Computed values

compound	space group	functional	largest principal value of the long-wavelength refractive index n∞	E0 (Wemple-DiDomenico model) [eV]
Ca₂O₆SbSc	P2₁/c	r²SCAN with the gap of HSE06, with independent particles	1.90	10.6
O₁₂Sr₄TiZr₃	P-1	r²SCAN with the gap of HSE06, with independent particles	2.04	9.0